First-principles data

formula & case & method & remark & standard deviation of the full EPR spectrum due to In, Ga and H hyperfine splittings [mT] & standard deviation σ of the entire In, Ga and H hyperfine pattern in ESR after removing the nucleus with the largest contribution [mT] & normalized participation ratio of the spin density (~170-atom cell) \\
\hline
amorphous form of InGaZnO4 & interstitial H (charge 0; as H on metal; nearest metals Zn at 1.8 Å, Ga at 2.5 Å, Ga at 2.6 Å, Ga at 2.8 Å and Zn at 2.9 Å) & LAK on r2SCAN geometries & not checked against measurements; a learned potential made the glass; the structure isn't a minimum in HSE06; this form is never the stable one in HSE06 & 19.5 & 3.8 & 0.030 \\